Computed values

A C atom (in C5H8O2; bonded to 2 C and O) of reacted acetylacetone (enol) (turned into C6H11O2 (with CH3 from the slab, on Si)) on (101)-oriented α-cristobalite SiO2 with surface concentrations of 2.4 × 10¹⁴ OSi(CH3)3/cm² and 2.4 × 10¹⁴ OH/cm² (coverage 0.61 per nm²) was studied in PBEsol ΔSCF on r2SCAN+rVV10 geometries (remark: its lab check passed, but had no case like this; one of several forms of this termination; other products may be lower), where its core-level C 1s binding energy (from the vacuum level of the adsorbate-free surface, calibrated to one measured line) equals 290.69 eV.